Computed values

[PBEsol+D3] CaAlGa3O7 (space group P1): theoretical electronic band gap = 2.97 eV
[MACE-MPA-0 (machine-learned potential)] triclinic ordered NaCd₀.₅Zn₁.₅Al₀.₅Ga₀.₅S₄ (space group P1, triclinic): lowest zone-centre optic mode frequency (negative when imaginary) = 55.68 cm^-1
[r2SCAN] triclinic Au₂HPS₄ (space group P1, triclinic), under biaxial strain of +3% in the (001) plane (remark: without LO-TO splitting): maximum zone-center phonon frequency (no LO-TO splitting) = 2603 cm^-1
[HISS] Ba2Zn (space group Amm2): theoretical electronic band gap = 0.00 eV
[PBEsol] monoclinic Ni-Cu-Ag compound Ni₉Cu₂Ag (space group C2/m, monoclinic) (remark: doubtful: it relaxed to a cell whose proportions differ from the given one's by over 8%): E_form = 0.08 eV/atom
[r2SCAN+D3(BJ)] rhombohedral Sb₂Se₂Te (space group R3̄m, rhombohedral), uniaxial strain ε = -3% along [112̄0] (remark: without LO-TO splitting): maximum zone-center phonon frequency (no LO-TO splitting) = 202 cm^-1
[r2SCAN+rVV10] SnBr2 (space group C2/m) (remark: without LO-TO splitting): maximum zone-center phonon frequency (no LO-TO splitting) = 166 cm^-1
[PBEsol] tetragonal Y-Au-Ga compound Y₃Au₂Ga (space group P4/mmm, tetragonal): bulk modulus B0 = 86 GPa
[MACE-MPA-0 (machine-learned potential)] In5N4Sb (space group R3m): lowest zone-centre optic mode frequency (negative when imaginary) = 25.22 cm^-1
[LDA] tetragonal Ti-Rh compound Ti₃Rh₅ (space group P4/mmm, tetragonal): theoretical electronic band gap = 0.00 eV
[r2SCAN] trigonal ordered GaAs₀.₅Sb₀.₅ (space group P3m1, trigonal), under 8 GPa pressure: relative change in volume ΔV/V0 = -9.988 %
[HSE06] tetragonal Ba-Rh-Ir-Al compound BaRhIrAl₂ (space group I4̄m2, tetragonal) (remark: doubtful: it includes the strain energy of another functional's geometry): E_form = -0.77 eV/atom
[r2SCAN] trigonal Ge₂Bi₂O₅ (space group P3̄m1, trigonal): density of states N(E) averaged over approximately EF ± 0.2 eV = 0.103 states/eV per atom
[PBEsol] rhombohedral AgH₃N₃C₃O₃Cl (space group R3m, rhombohedral): static dielectric constant κ = 5.5
[PBEsol+D3(BJ)] trigonal MgZn₅S₄Se₂ (space group P3m1, trigonal): atomic volume = 20.1 A^3/atom
[r2SCAN] CdSn3S4 (space group P4/mmm): lowest zone-centre optic mode frequency (negative when imaginary) = -85.90 cm^-1